Computed values

Task: estimate the hybrid DFT (HSE06) result for magnesium cadmium sulfide (MgCd₅S₆) [Cm].
Answer: mean bond length at the Cd site for 4-fold coordination 2.547 Å and mean bond length at the Mg site for 4-fold coordination 2.461 Å

Q: What does hybrid DFT (HSE06) give for zinc-blende boron nitride (+2.25% shear strain between [110] and [001])?
A: The softest optical mode frequency at q = 0 (negative if unstable) is 1051 cm-1.

Task: estimate the rSCAN result for strontium silver silicide (SrAgSi₃) [I4mm] (remark: doubtful: it includes the strain energy of another functional's geometry).
Answer: E_form -0.17 eV atom⁻¹

Task: estimate the SevenNet-0 (machine-learned potential) result for lead nickel tin oxide (PbNi₂Sn₂O₇) [I4/mmm] (on the lattice of BaNi2Sn2O7).
Answer: softest optical mode frequency at q = 0 (negative if unstable) -76.66 cm-1

Task: estimate the DFT-LDA result for YNaAs₂O₇ [C2] (-2% uniaxial strain along [100]).
Answer: computed bandgap 3.80 eV

Task: estimate the DFT (PBEsol) result for Li₆PO₅Br [F4̄3m] (remark: without LO-TO splitting).
Answer: highest-frequency Γ mode without LO–TO splitting 1010 cm-1

Q: What does DFT (PBEsol) give for Fe₃Ga intermetallic [Immm] (+1% uniaxial strain along [010]) (remark: without LO-TO splitting)?
A: The highest-frequency Γ mode without LO–TO splitting is 302 cm-1.

Task: estimate the SCAN+rVV10 result for PtRh₂Zn intermetallic [Cmmm] (remark: doubtful: it includes the strain energy of another functional's geometry).
Answer: E_form -0.24 eV atom⁻¹

Task: estimate the EAM (force field) result for Cu₂AgAl₃ intermetallic [P4/mmm] (remark: doubtful: it relaxed to a cell whose proportions differ from the given one's by over 8%; without LO-TO splitting).
Answer: highest-frequency Γ mode without LO–TO splitting 267 cm-1

Q: What does WC give for Au3NbSeS2Te [Cm]?
A: The hole eff. mass (directional harmonic avg.) is 0.425 m0.

Task: estimate the PET-MAD-S 1.6 (machine-learned potential) result for Ti2NbB2 [P4/mbm].
Answer: bulk modulus B 176 GPa

Task: estimate the DD-r2SCANH result for Li3MoO3F3 [R3] (at 4.5 GPa).
Answer: computed direct gap Eg,dir 7.636 eV

Experimentally, YCuO2 (phase not stated) has an optical gap of 3.5 eV.
Task: estimate the DD-r2SCANH result for yttrium copper oxide (YCuO₂) [C2/m].
Answer: computed bandgap 4.55 eV

Q: What does BLYP give for calcium magnesium oxide [Pmmn] (+2.4% biaxial strain in the (001) plane)?
A: The mean atomic volume is 12.6 Å³ per atom.

When CoSb3 (skutterudite, Im-3) at ambient pressure is measured, the highest zone-centre phonon is 275 cm⁻¹ (infrared-active Fu mode, far-infrared reflection).
Q: What does DFT (r2SCAN) give for cobalt triantimonide [Im3̄] (at 1 GPa) (remark: without LO-TO splitting)?
A: The highest-frequency Γ mode without LO–TO splitting is 273 cm-1.

Task: estimate the DFT (PBEsol) result for cesium lead zinc telluride (Cs₂PbZn₂Te₄) [C2/m] (remark: doubtful).
Answer: hole eff. mass (directional harmonic avg.) 0.880 m0